Calculated properties

As, 2D slab by MS2 -> calculated band gap 0.28 eV
AsB3Sb2 (Imm2), +0.75% (001) biaxial strain by HSE06+D3(BJ) -> calculated band gap 1.26 eV
L12 ZrAl3 (Pm-3m) by WC -> calculated band gap 0.00 eV; vs experimental value: ZrAl3 (tetragonal, I4/mmm): band gap 0 eV (a metal, no gap)
AsClCuGa (R3m) by RPBE+D3 -> calculated band gap 0.00 eV